Formula  Space group  System  lab value  Functional  Remark  Result
orthorhombic URuB<sub>4</sub>(010) surface  Cmmm  film thickness 4.7 Å  -  LDA+SOC  doubtful: it includes the strain energy of another functional's geometry  surface energy per unit area 3.36 J/m2
orthorhombic InGa<sub>2</sub>Al<sub>5</sub>N<sub>8</sub>  Pmm2  neutral missing aluminum atom (V<sub>Al</sub>) (site 4 of 4), 32-atom cell, chemical potentials of the pure elements  -  r2SCAN+rVV10  -  E<sub>f</sub> 7.82 eV
tetragonal Pt<sub>4</sub>Ni  I4/m  -  -  BEEF-vdW  -  electronic density of states near the Fermi level (within about 0.2 eV) 1.690 states/eV per atom; spin polarization ratio near the Fermi energy -27.47 %; maximum spin magnetic moment on a single atom 0.742 Bohr magnetons
tetragonal RbLiZnO<sub>2</sub>(100) surface  I-4m2  film thickness 3.5 Å  -  HISS  -  valence band maximum below the vacuum level 5.44 eV
double perovskite Ba<sub>2</sub>DyNbO<sub>6</sub>  -  -  -  HSE06  -  maximum spin magnetic moment on a single atom 4.998 Bohr magnetons
cubic Nb<sub>3</sub>Sn  -  germanium incorporated on the tin sublattice (Ge<sub>Sn</sub>), on 1 of 8 sublattice sites  -  PBEsol  -  substitutional energy -0.47 eV
Cr<sub>2</sub>AlB<sub>2</sub> MAB phase(100) surface  -  film thickness 5.8 Å  -  MACE-MPA-0 (machine-learned potential)  -  surface energy per unit area 2.92 J/m2
monoclinic TaPdNiTe<sub>3</sub>  P2<sub>1</sub>/m  2D sheet, layer count 2  -  N12  -  work function φ 4.25 eV
rhombohedral Mg<sub>3</sub>Ga  R-3m  -  -  PET-OMAD-S (machine-learned potential)  -  V/N 20.0 Å³/atom
Pt2S2SeTe  P21/m  Cl substituting for S (site 1 of 2), 1 in 8  -  rev-vdW-DF2  -  electronic density of states near the Fermi level (within about 0.4 eV) 0.347 states/eV per atom
Ag7Cu2  P-3m1  (10-10) surface, 9.8 Å film  -  HSE06  doubtful: it includes the strain energy of another functional's geometry  surface energy per unit area 0.91 J/m2
cubic Cu<sub>3</sub>AsS<sub>4</sub>  P-43m  molybdenum incorporated on the copper sublattice (Mo<sub>Cu</sub>), on 1 of 12 sublattice sites  -  HISS  doubtful: a missing or small moment may come from starting with too little spin, or none  electronic density of states near the Fermi level (within about 0.4 eV) 0.209 states/eV per atom
tetragonal Co<sub>3</sub>Ni<sub>4</sub>  I4/mmm  -  -  vdW-DF  -  electronic density of states near the Fermi level (within about 0.4 eV) 1.183 states/eV per atom; spin polarization ratio near the Fermi energy -65.34 %; maximum spin magnetic moment on a single atom 1.648 Bohr magnetons
triclinic Sc<sub>5</sub>TeSe<sub>5</sub>  P-1  neutral missing selenium atom (V<sub>Se</sub>) (site 1 of 3), 33-atom cell, chemical potentials of the pure elements  -  SevenNet-0 (machine-learned potential)  -  E<sub>f</sub> 3.59 eV
InGaP2  R3m  S substituting for P (site 6 of 8), 12.5% S  undoped Ga0.5In0.5P (alloy, F-43m): band gap = 1.98 eV  r2SCAN+D4  -  theoretical width of the largest electronic gap close to E<sub>F</sub> 0.461 eV; theoretical gap between the highest occupied and lowest unoccupied levels 0.000 eV
monoclinic SrH<sub>2</sub>PbO<sub>2</sub>Br<sub>2</sub>(010) surface  Cm  film thickness 6.0 Å  -  r²SCAN  -  valence band maximum below the vacuum level 5.57 eV
CsI2Br  Pnma  (001) surface, 4.8 Å film  -  PBEsol  -  theoretical band gap 2.28 eV
trigonal Pb<sub>2</sub>CdSe<sub>3</sub>(10-10) surface  P-3m1  film thickness 14.6 Å  -  PET-OMat-S (machine-learned potential)  -  surface energy per unit area 0.28 J/m2
cubic Cu<sub>5</sub>Sn  F-43m  neutral missing copper atom (V<sub>Cu</sub>) (16-fold site), periodic cell with 24 atoms  -  r²SCAN  -  average outward displacement of the defect's nearest neighbors 0.004 angstrom; largest displacement of a host atom 0.061 angstrom
trigonal AgAl<sub>5</sub>  P3m1  gold incorporated on the silver sublattice (Au<sub>Ag</sub>) (site 2 of 2), on 1 of 8 sublattice sites  -  HSE06  -  electronic density of states near the Fermi level (within about 0.4 eV) 0.324 states/eV per atom
tetragonal W<sub>5</sub>Mo<sub>3</sub>(110) surface  P4/mmm  film thickness 6.7 Å  -  r²SCAN  -  surface energy per unit area 3.44 J/m2
Na2TaNbSe3Te  Cm  -  -  PBEsol  -  ρ<sub>calc</sub> 6.759 g cm⁻³; average nearest-neighbor distance 2.702 angstrom; a-axis length 31.20 angstrom; b-axis length 3.563 angstrom; lattice parameter c 6.171 angstrom; cell angle beta (conventional cell) 101.4 deg
monoclinic Ca<sub>4</sub>Au<sub>5</sub>Si<sub>3</sub>  Cm  neutral missing silicon atom (V<sub>Si</sub>) (site 1 of 3), periodic cell with 36 atoms  -  r²SCAN  -  average outward displacement of the defect's nearest neighbors 0.198 angstrom; largest displacement of a host atom 0.315 angstrom
tetragonal Zn<sub>2</sub>TiO<sub>4</sub>  P4<sub>3</sub>22  gallium incorporated on the titanium sublattice (Ga<sub>Ti</sub>), on 1 of 4 sublattice sites  -  r2SCAN+D3(BJ)  -  substitutional energy 5.56 eV
monoclinic Fe<sub>5</sub>Ga  C2/m  -  -  PBEsol  -  V/N 11.3 Å³/atom
monoclinic AgAsO<sub>2</sub>  C2  -  -  r²SCAN  doubtful: two programs disagree under PBEsol  speed of sound (longitudinal, polycrystalline) 3.669 km/s
body-centered cubic V  -  -  -  vdW-DF-cx  -  electronic density of states near the Fermi level (within about 0.4 eV) 1.652 states/eV per atom
orthorhombic LaI<sub>3</sub>  Cmcm  2D sheet, 1 ML  -  LDA  -  valence band maximum below the vacuum level 6.32 eV
HfIrCu4  F-43m  Co substituting for Ir, 1 in 4  -  PBEsol  -  substitutional energy 1.21 eV
orthorhombic In<sub>3</sub>AlAs<sub>3</sub>Sb  Pmm2  neutral missing indium atom (V<sub>In</sub>) (next to 3 As and 1 Sb), 32-atom cell, chemical potentials of the pure elements  -  HSE06  doubtful: it includes the strain energy of another functional's geometry  E<sub>f</sub> 4.00 eV
tetragonal Sc<sub>2</sub>ZrGaN  P4/mmm  neutral missing scandium atom (V<sub>Sc</sub>), periodic cell with 30 atoms  -  PBEsol  -  electronic density of states near the Fermi level (within about 0.4 eV) 0.482 states/eV per atom
(100) Ge2HoNi2 surface  I4/mmm  4.0 Å slab  -  PBEsol+DMFT  not the ground state  max. long-lived d moment (PM state) 0.062 Bohr magnetons; largest unscreened (instantaneous) d-shell local moment 0.990 Bohr magnetons; ratio of the quasiparticle effective mass to the band mass 1.140